crystal; space group; theory; resistivity–mean free path product along the worst axis [×10⁻¹⁶ Ω m²]
intermetallic Y5Ga2Bi; I4/mcm; DFT-r2SCAN; 38.1